{"compound": "Gd3Ni6Sn2", "space_group": "#229", "method": "r²SCAN", "remark": "the magnetic order is undecided", "net magnetization [Bohr magnetons per atom]": 0.07}
{"compound": "Nd3Te4", "space_group": "#220", "method": "r²SCAN", "remark": "4f moments left out", "net magnetization [Bohr magnetons per atom]": 0.00}